According to HSE06+D3, Te2BiAsCl2 (Cm) has an energy of mixing from TeAsCl and TeBiCl in the P63mc structure of -0.686 meV/atom.